First-principles data

BaCa3N2F2 in P2/c, (010)-oriented surface / DD-RSH-CAM, as a correction to r2SCAN / DD-RSH-CAM ionization energy (IE) of the lowest-energy facet: 2.46 eV / DD-RSH-CAM electron affinity: -1.15 eV